## CISb in #59
HSE06+D3 results
calculated smallest valence-to-conduction band gap at the same k-point: 2.648 eV
hole effective mass (harmonic mean over directions): 1.145 m_e

## BaSrCd₂ in #160
HSE results
V/N: 43.4 Å3/atom